We ran Stillinger-Weber (force field) on Cd$_3$S$_2$Te$_2$Zn (Cmm2) and found that its Hill shear modulus is 27.82 GPa, its Young's modulus (Voigt–Reuss–Hill average) is 71.77 GPa, its highest Gamma-point phonon wavenumber of the calculated cell is 393.2 cm⁻¹, its Poisson's ratio (Hill) is 0.290, its longitudinal acoustic velocity (polycrystalline average) is 4.173 km/s and its transverse acoustic velocity v$_T$ in polycrystalline form is 2.269 km/s.